Simulation summary

Formula  Space group  System  Theory  Remark  Result  observed
Ti4GeSi  P4/mcc, #124  neutral germanium vacancy, supercell size: 24 atoms, reference: pure elements  MS2  doubtful: it includes the strain energy of another functional's geometry  E_form 3.05 eV  -
La4Sn2O  I4/mmm, #139  -  r2SCAN+D3(BJ)-ATM  -  mean density of states in a window of roughly ±0.2 eV centred on E_F 1.136 states/eV per atom  -
Sc3Se2S(100) surface  Immm, #71  5.6-Å-thick slab  r2SCAN+SOC  -  work function 2.94 eV  -
In2HfCl2Br4(110) surface  C2/m, #12  11.7-Å-thick slab  HSE06  -  mean nearest-neighbor separation 2.693 Å; vertical distance between the film's topmost and bottommost nuclei 9.401 Å; closest atom–atom distance 2.435 Å  -
CdZn2O3(100) surface  I-4m2, #119  6.6-Å-thick slab  HSE06  -  calculated direct band gap 2.156 eV  -
NbOCl2Br  C2, #5  selenium replacing bromine, 1 of 6 replaced  PBEsol  -  calculated widest band gap in the vicinity of the Fermi level 1.091 eV; calculated E_gap (HOMO-LUMO) 0.382 eV  -
KNbO3  P4mm, #99  molybdenum replacing niobium, 1 of 6 replaced  TM  doubtful: it includes the strain energy of another functional's geometry  ΔE_sub 3.05 eV  -
Cd4HgS2Se3  Cm  -  PBEsol  -  volume 27.0 Å3/atom  -
InAlTe3(001) surface  P2_1/c, #14  11.1-Å-thick slab  PBEsol  -  ionization potential 5.14 eV  -
Cd4AsSe2I  I-42m, #121  neutral cadmium vacancy, 32-atom simulation cell  r2SCAN  -  average outward displacement of the defect's nearest neighbors -0.077 Å; max. displacement of host atoms 0.229 Å  -
BaFe2B2O7  R32  Ru substituting for Fe, 1 in 6  PBEsol  not the ground state  calculated widest band gap in the vicinity of the Fermi level 0.238 eV; calculated E_gap (HOMO-LUMO) 0.238 eV  -
RbAgS3  -  film, in (001) orientation,, slab thickness of about 10 Å, surface indexed in the ordered cell  vdW-DF2  -  electron affinity 3.51 eV  -
LiAuP2  C2/m  (010) surface, 8.0 Å film  PET-OMat-S (machine-learned potential)  -  surface formation energy 0.66 J m-2  -
Nb2VPd9  P4/mmm, #123  neutral palladium vacancy (site 1 of 4), 24-atom simulation cell  PBEsol+DMFT  -  max. long-lived d moment (PM state) 3.019 μ_B; highest instantaneous on-site magnetic moment of the d electrons 3.208 μ_B  -
Sc5Ag4In  P4/mmm  (110) surface, 9.6 Å film  HSE06  -  mean density of states in a window of roughly ±0.2 eV centred on E_F 0.667 states/eV per atom  -
LaNi2Al3  P6/mmm  neutral La vacancy, 36-atom cell  HSE06  -  mean density of states in a window of roughly ±0.4 eV centred on E_F 0.483 states/eV per atom  -
Ti3Co4Ni2Al3  P4mm, #99  neutral titanium on the nickel site (13-fold site), 48-atom simulation cell  PBEsol  doubtful  net spin magnetisation per cell 0.120 μ_B; maximum spin magnetic moment on a single atom 0.144 μ_B  -
TiAu2  I4/mmm, #139  magnesium replacing gold, 1 of 18 replaced  r2SCAN  -  ΔE_sub 0.66 eV  -
Hf2NbS3Te3  P3m1, #156  antimony replacing tellurium (site 2 of 3), 1 of 12 replaced  r2SCAN+D3(BJ)  -  a 3.664 Å; length of lattice vector c 19.24 Å; average of the 3 shortest interatomic distances from the doping site 2.889 Å; relative change in volume per atom -0.808 %  -
PtAgCu5Al(11-20) surface  R3m, #160  8.3-Å-thick slab  HSE06  -  calculated band-gap energy 0.00 eV  -
MoReS3Se  P2/m, #10  atomically thin sheet, 2 layers thick  r2SCAN+D3(BJ)  -  energy of cleavage 0.51 J m-2  -
HfVO4  P2/c  (010) surface, 10.2 Å film  r2SCAN+D3(BJ)-ATM  doubtful: it includes the strain energy of another functional's geometry  surface formation energy 1.16 J m-2  -
TaVMo  P4/nmm  -  PBEsol  -  volume 15.3 Å3/atom  -
Nb3MoAl2C2  P3m1, #156  chromium replacing niobium (site 1 of 3), 1 of 12 replaced  r2SCAN  -  ΔE_sub 1.60 eV  -
β-MoNi4(101) surface  -  11.9-Å-thick slab  HISS+SOC  -  work function 4.58 eV  -
La2YLuO6  P2_1/c, #14  europium replacing lanthanum, 1 of 8 replaced  HSE06  -  calculated widest band gap in the vicinity of the Fermi level 3.315 eV; calculated E_gap (HOMO-LUMO) 3.050 eV; net spin magnetisation per cell 6 μ_B; maximum spin magnetic moment on a single atom 5.956 μ_B  -
HfZrSe3Te  C2/m, #12  atomically thin sheet, 2 layers thick  HSE06+D3  -  calculated band-gap energy 0.55 eV  -
MgHg2Zn3Te6  P3m1, #156  aluminum replacing mercury (site 2 of 2), 1 of 8 replaced  optB88-vdW  doubtful: it includes the strain energy of another functional's geometry  ΔE_sub -0.50 eV  -
ScCu5  F-43m, #216  -  PBEsol  -  mean density of states in a window of roughly ±0.4 eV centred on E_F 0.535 states/eV per atom; Voigt–Reuss–Hill shear modulus 50.07 GPa; E_Hill 134.2 GPa; elastic constant C11 200.0 GPa; elastic constant C12 109.6 GPa; elastic constant C44 53.61 GPa  -
La3Ga3Al  P-1  neutral Ga vacancy (next to 2 Ga), 28-atom cell, from the pure elements  HSE06  doubtful: it includes the strain energy of another functional's geometry  E_form 2.33 eV  -
YTaO4(100) surface  Pmn2_1, #31  8.9-Å-thick slab  vdW-DF3-opt2  -  calculated band-gap energy 3.17 eV  bulk YTaO4 (phase not stated): optical gap = 5.0 eV (luminescence excitation spectrum)
Sn3GeSi2N8  R3m, #160  -  r2SCANh  -  calculated widest band gap in the vicinity of the Fermi level 2.406 eV; calculated E_gap (HOMO-LUMO) 2.406 eV  -